SrPbSnTeSe2 [Cm, No. 8], no spin / r2SCAN+rVV10 / volumetric mass density: 6.21 g/cm3 / cohesive energy (E_coh): 3.80 eV/atom
PuB2O6 [C2/c, No. 15] / r2SCAN+rVV10 / volume per atom: 12.4 Å3/atom
titanium zinc carbide Ti3Zn3C [Fd-3m, No. 227] / r²SCAN / enthalpy of formation: -0.52 eV/atom
Ga4SbAs3 [P3m1] / the study of doping limits (r2SCAN+rVV10, against HSE06's band edges) / n-type Fermi-level pinning position below the conduction band edge: -0.41 eV
Sm4RhSn4 intermetallic [C2/m, No. 12] / PBEsol / compression modulus: 79 GPa
cobalt gallium boride Co2GaB2 [Immm, No. 71] / r²SCAN (remark: the magnetic order is undecided) / maximum on-site magnetic moment: 0.32 μ_B / magnetization: 0.00 T / magnitude of the spin polarization at the Fermi level: 0.00 % / energy advantage of parallel spin alignment over the best alternative arrangement: -1 meV per magnetic atom
lithium aluminum oxide Li12Al13O26 [P-1, No. 2] / r²SCAN / volume per atom: 8.2 Å3/atom
orthorhombic LuF3, (121) slab / r²SCAN / surface formation energy: 0.80 J m⁻²
strontium iron gallium oxide Sr3FeGaO6 [Cmcm, No. 63], (010) slab / r2SCAN+U / surface formation energy: 0.75 J m⁻²
Ca5Pd2 [C2/c] / r²SCAN / volume per atom: 30.1 Å3/atom
PtCuBe2 intermetallic [Fm-3m, No. 225], (111) slab / r²SCAN / surface formation energy: 1.71 J m⁻²
Tl31Bi(P2O7)8 [Cm] / HSE06 / calculated energy gap including spin-orbit interaction: 1.72 eV
calcium platinum oxide Ca4PtO6 [R-3c, No. 167], (11-20) slab / r²SCAN / ionization potential (IP): 3.96 eV
YAlGeTe [P-3m1], (0001) surface / r2SCAN+rVV10 / work function φ: 5.70 eV
nickel gallium germanide Ni3Ga2Ge [P212121, No. 19] / r²SCAN / compression modulus: 162 GPa
palladium zirconium telluride PdZr2Te4 [C2/m, No. 12] / r²SCAN / modulus of elasticity in shear: 28 GPa / Young's modulus: 72 GPa
copper niobium oxide CuNbO4 [I41md, No. 109] / r²SCAN / compression modulus: 199 GPa
KAc3GeTe3 [R3m] / r2SCAN+rVV10 / modulus of elasticity in shear: 21 GPa / Young's modulus: 52 GPa
barium oxide BaO [P-6m2, No. 187] / r²SCAN / volume per atom: 20.5 Å3/atom
Ge7S3 [P-3, No. 147], (0001) slab / r²SCAN / work function φ: 6.03 eV
potassium sodium tin oxide K7NaSn8O12 [R32, No. 155] / HSE06 / volume per atom: 21.2 Å3/atom
LiBaScS3 [Cmcm] / r²SCAN / volumetric mass density: 3.63 g/cm3 / ΔE vs. competing phases: 3 meV/atom / cohesive energy (E_coh): 4.91 eV/atom
GeSi4H2Br [C2/m, No. 12] / r2SCAN+rVV10 / volumetric mass density: 2.75 g/cm3 / ΔE vs. competing phases: 57 meV/atom / cohesive energy (E_coh): 3.78 eV/atom
indium aluminum antimonide InAl7Sb8 [C2, No. 5] / HSE06 with spin-orbit coupling / calculated energy gap: 1.48 eV
barium nitride Ba2N [P-3m1, No. 164] / r2SCAN+rVV10 / sliding barrier ΔE_slide: 0.15 meV/Å² / sliding energy barrier (higher value if there are two interlayer gaps): 0.15 meV/Å²
magnesium rhodium germanide Mg4Rh7Ge6 [Im-3m, No. 229] / PBEsol / volumetric mass density: 8.01 g/cm3 / density of states at the Fermi level: 0.47 per eV per atom
Sc2GeC [P63/mmc, No. 194] / r²SCAN / volume per atom: 16.6 Å3/atom
MgInAlAs2Te [P63mc, No. 186] / r2SCAN+rVV10 / compression modulus: 55 GPa
zinc tungsten nitride Zn3WN4 [P-43m, No. 215] / HSE06 / net spin moment: 0.00 Bohr magnetons per atom
Fe9Al intermetallic [P4/nmm, No. 129] / r²SCAN (remark: the magnetic order is undecided) / maximum on-site magnetic moment: 2.82 μ_B / magnetization: 0.00 T / magnitude of the spin polarization at the Fermi level: 0.00 % / energy advantage of parallel spin alignment over the best alternative arrangement: -1 meV per magnetic atom
Be6BN4 [R3m, No. 160] / r²SCAN / enthalpy of formation: -0.96 eV/atom
CoAl2 intermetallic [Fm-3m, No. 225], (110) slab, no spin / r²SCAN / surface formation energy: 1.68 J m⁻²